NbN (niobium mononitride), film with its surfaces parallel to the (10-10) planes, roughly 8 Å in thickness, outermost Nb sites occupied by Ta | GGA-PBE | E<sub>vac</sub> − E<sub>F</sub>: 3.97 eV
lautite (CuAsS), (010) face, thickness t = 7.5 Å | LDA | E<sub>vac</sub> − E<sub>F</sub>: 5.30 eV
GeSb<sub>2</sub>Se<sub>2</sub>Te<sub>2</sub> (space group R3m) | PBE+rVV10L | calculated E<sub>g</sub>: 0.44 eV
Sc<sub>2</sub>YN<sub>3</sub> (space group P-3m1) | GGA-PBE | electronic density of states near the Fermi level (within about 0.2 eV): 0.021 states/eV per atom
MnS (manganese(II) sulfide) (space group R-3m), neutral S<sub>i</sub>, in the sulfur-rich limit, using a cell of 28 atoms | GGA-PBEsol | energy of formation: 1.20 eV
rock-salt scandium monocarbide (space group Fm-3m) | r²SCAN | electronic density of states near the Fermi level (within about 0.4 eV): 0.684 states/eV per atom
ordered NbAs<sub>0.5</sub>P<sub>0.5</sub>(010) surface (space group Imm2), thickness t = 5.1 Å | PBE+rVV10L | E<sub>vac</sub> − E<sub>F</sub>: 4.47 eV
α-molybdenum disilicide(001) surface (space group I4/mmm), thickness t = 7.9 Å | WC | E<sub>vac</sub> − E<sub>F</sub>: 4.48 eV; vs experiment: MoSi2 (I4/mmm): work function = 4.73 eV